Calculations on YScGaN3 (Imm2) with PET-OMat-S (machine-learned potential) yield a volume per atom of 12 Å^3/atom.